## NaBaScF6 (P-31c, #163)
r2SCAN results
m*_DOS (electrons): 3.2 mₑ
conduction band effective density of states Nc at 300 K: 1.4e+20 per cm³
CB1–CB2 separation: 0.05 eV
hole effective mass: 14 mₑ
density-of-states mass md* for holes: 25 mₑ
valence-band effective DOS at 300 K: 3.1e+21 per cm³

## SbOF3 (Imma, #74)
r²SCAN+rVV10 results
m*_DOS (electrons): 0.57 mₑ
conduction band effective density of states Nc at 300 K: 1.1e+19 per cm³
CB1–CB2 separation: 2.68 eV
hole effective mass: 3.1 mₑ
density-of-states mass md* for holes: 3.0 mₑ
valence-band effective DOS at 300 K: 1.3e+20 per cm³